DFT results

Formula, Symmetry, System, Method, Result
strontium magnesium iridium oxide (Sr3MgIr2O9), P-3m1, Mössbauer hyperfine parameters of 193Ir, r2SCAN, iridium quadrupole splitting Δ -0.30 mm/s; zz component of the Ir electric-field-gradient tensor in its principal axis system -1.95 ×10²¹ V/m²; asymmetry parameter of the electric field gradient at Ir 0.00
intermetallic La2Au3Ga6, P-62m, Mössbauer hyperfine parameters of 197Au, r2SCAN, gold quadrupole splitting Δ 0.45 mm/s; zz component of the Au electric-field-gradient tensor in its principal axis system 4.03 ×10²¹ V/m²; asymmetry parameter of the electric field gradient at Au 0.61
intermetallic V2AuAl, I4/mmm, Mössbauer hyperfine parameters of 197Au, r2SCAN, gold quadrupole splitting Δ -2.77 mm/s; zz component of the Au electric-field-gradient tensor in its principal axis system -26.1 ×10²¹ V/m²; asymmetry parameter of the electric field gradient at Au 0.00
sodium yttrium iridium oxide (Na2YIrO6), P2_1/c, Mössbauer hyperfine parameters of 193Ir, r2SCAN, iridium quadrupole splitting Δ -1.12 mm/s; zz component of the Ir electric-field-gradient tensor in its principal axis system -6.35 ×10²¹ V/m²; asymmetry parameter of the electric field gradient at Ir 0.97